InB4N5 (Imm2) (at 4.5 GPa) was studied in DFT (PBEsol), where its calculated Eg^dir equals 2.211 eV. GaAlSeS (P3m1) was studied in HSE06+D3(BJ), where its calculated Eg^dir equals 2.710 eV. SnNb2O6 (C2/c) (-1.2% uniaxial strain along [100]) was studied in hybrid DFT (HSE06), where its calculated Eg^dir equals 2.623 eV. Th2NAsO (P3m1) (+1% biaxial strain in the (0001) plane) was studied in PBE0, where its calculated Eg^dir equals 2.493 eV.